Computed values

Crystal  Case  Functional  Remark  Result
I atom on hexafluoroacetylacetonate-precovered Ru(0001), 1.3 hfac per nm²  1.59 nm² cell, hfac: hexafluoroacetylacetonate  RPBE//rev-vdW-DF2  the same calculation in rev-vdW-DF2 missed its lab check on clean surfaces  surface binding energy of the adsorbate, Eb (negative if bound) -2.98 eV
Cl adatom on Al/Ni-terminated NiAl(110) at an initial Ni adatom coverage of 22.4 nm⁻²  periodic surface cell of 0.94 square nanometres  optB88-vdW//rev-vdW-DF2  the same calculation in rev-vdW-DF2 missed its lab check on clean surfaces; the surface itself rearranges; the layer rearranges into a lower form than its reference  surface binding energy of the adsorbate, Eb (negative if bound) -3.91 eV; adsorption energy difference from the bare surface (positive if weaker) -0.62 eV
CH₃ on acac-precovered Ir(111) (3.1 acac/nm²)  1.61 nm² cell, acac: acetylacetonate  rev-vdW-DF2  this method missed its lab check on clean surfaces; the layer rearranges into a higher form than its reference, and a lower one may exist; the layer has a lower arrangement that the search missed; the search may have missed a lower arrangement of the layer  surface binding energy of the adsorbate, Eb (negative if bound) -1.73 eV
adsorbed CH₃CH(CH₃)OH on Mo(110) with preadsorbed N(CH₃)₂ at 4.5 per nm²  periodic surface cell of 1.12 square nanometres  rev-vdW-DF2  this method missed its lab check on clean surfaces  surface binding energy of the adsorbate, Eb (negative if bound) -0.33 eV
CH₃CHCH₂/Rh(100) adsorption system  -  r2SCAN+rVV10//rev-vdW-DF2  the same calculation in rev-vdW-DF2 missed its lab check  surface binding energy of the adsorbate, Eb (negative if bound) -1.71 eV; ΔEf [CH₄(g)/H₂(g) reference] 1.46 eV